Simulation summary

r²SCAN predicts that ScMgMnCo3 in R3m has a D_calc of 5.88 g cm⁻³, a cohesive energy of 4.02 eV per atom and a total density of states (TDOS) at EF of 0.59 per eV per atom.
r2SCAN+rVV10 predicts that TlAgCdSe2 in Pnma, No. 62 has a rigidity modulus of 13 GPa and a Young's modulus (Y) of 35 GPa.
r2SCAN+rVV10 predicts that CsLiWO4 in I-4 has a D_calc of 4.59 g cm⁻³, a decomposition energy ΔEd (compound minus competing phases) of -4 meV atom⁻¹ and a cohesive energy of 5.60 eV per atom.
PBEsol against the same mixture predicts that Cu3AsS4 in I-42m (compare: mixture) has a formation energy with respect to competing phases (PBEsol) of 25 meV atom⁻¹.
r2SCAN+rVV10 predicts that Na5AgSb2 in R-3m, No. 166 has a magnetization M of 0.00 Bohr magnetons per atom.
r²SCAN predicts that YB2C2 in I4/mcm, No. 140 has a D_calc of 4.37 g cm⁻³, a decomposition energy ΔEd (compound minus competing phases) of 13 meV atom⁻¹, a cohesive energy of 6.87 eV per atom and a total density of states (TDOS) at EF of 0.15 per eV per atom.
r²SCAN gives CeWFeB6 in Imm2, No. 44 a ΔHf of -0.49 eV per atom.
r2SCAN+U predicts that NaLiUF8 in I-4 has a mean atomic volume of 13.2 Å3/atom.
r2SCAN+rVV10 gives LuYO2I2 in P4mm, No. 99 a D_calc of 6.60 g cm⁻³, a decomposition energy ΔEd (compound minus competing phases) of 3 meV atom⁻¹ and a cohesive energy of 5.92 eV per atom.
r2SCAN+U gives orthorhombic Li3Co2SbO6 a D_calc of 5.12 g cm⁻³ and a decomposition energy ΔEd (compound minus competing phases) of -24 meV atom⁻¹.
PBEsol, at 300 K with vibrations predicts that Ag3F2 in C2/m, No. 12 has a PBEsol volume at 300 K including vibrational effects of 15.93 Å3/atom.
r2SCAN+U gives FePdIr2O6 in Cmmm, No. 65 a D_calc of 9.53 g cm⁻³, a decomposition energy ΔEd (compound minus competing phases) of 134 meV atom⁻¹ and a total density of states (TDOS) at EF of 0.44 per eV per atom.
r2SCAN+rVV10 gives CsBO2 in Cmc21 a bulk elastic modulus of 39 GPa.
PBE gives ThCr2Si2-type LaCo2Si2 in I4/mmm a magnetization M of 0.00 Bohr magnetons per atom.
r2SCAN+rVV10 predicts that RbAlTiO4 in P21/m, No. 11 has a magnetization M of 0.00 Bohr magnetons per atom.
G0W0@r2SCAN predicts that Rb2LiAlF6 in Fm-3m, No. 225 (start: r²SCAN) has a minimum direct G0W0 band gap (r2SCAN starting point) of 12.60 eV and a r2SCAN-based G0W0 direct–fundamental gap difference of 0.00 eV.
r²SCAN gives NaLaO2 (sodium lanthanum oxide) in P3m1, No. 156 a magnetization M of 0.00 Bohr magnetons per atom.
r2SCAN+rVV10 predicts that TlMgBrCl2 in P4/mbm, No. 127 has a magnetization M of 0.00 Bohr magnetons per atom.
r²SCAN predicts that EuLuCuS3 in Cmcm, No. 63 has a D_calc of 6.56 g cm⁻³, a decomposition energy ΔEd (compound minus competing phases) of -13 meV atom⁻¹ and a cohesive energy of 5.12 eV per atom.
HSE06 gives scheelite-type thorium germanate a theoretical band gap of 6.08 eV.
r2SCAN+rVV10 predicts that Lu2SnTe4 in P63/mmc, No. 194 has a mean atomic volume of 32.8 Å3/atom.
PBE gives TaRh2B2 in P31, No. 144 a D_calc of 11.88 g cm⁻³, a decomposition energy ΔEd (compound minus competing phases) of -21 meV atom⁻¹, a cohesive energy of 7.01 eV per atom and a total density of states (TDOS) at EF of 0.41 per eV per atom.
r2SCAN+U gives MnOF in I-42d, No. 122 a magnetization M of 1.33 Bohr magnetons per atom.
r²SCAN predicts that CaMnGe in P63/mmc, No. 194 has a ΔHf of -0.46 eV per atom.
r²SCAN gives ScBeGa in P63/mmc, No. 194 a ΔHf of -0.48 eV per atom.
r²SCAN predicts that KYPdSn in F-43m, No. 216 has a ΔHf of -0.32 eV per atom.
PBE predicts that RbFeSi2O6 in Fdd2 has a site magnetic moment (max.) of 3.59 μ_B, a saturation magnetic polarisation Js of 0.00 T and an energy of the lowest non-ferromagnetic order relative to the ferromagnetic state of -22 meV per magnetic atom.
derived from diffusion Monte Carlo on cohesion (with LDA's fixed nodes, against r2SCAN) predicts that Sc2SeS2 in Immm, No. 71 has a DMC lowering of the cohesive energy of 0.12 eV per atom.
r²SCAN gives Zr2Pt in Fd-3m, No. 227 a mean atomic volume of 20.8 Å3/atom.
r²SCAN gives TiRe2Os in F-43m, No. 216 (spin polarization neglected) a D_calc of 17.23 g cm⁻³, a cohesive energy of 7.12 eV per atom and a total density of states (TDOS) at EF of 0.89 per eV per atom.
r2SCAN+U gives TlNiCl3 in Pm-3m a ΔHf of -1.06 eV per atom.
HSE06 with spin-orbit coupling gives SrBiO2I in Cmcm, No. 63 a HSE06 direct–fundamental gap difference including SOC of 0.18 eV and a decrease in the HSE06 bandgap on including SOC of 0.18 eV.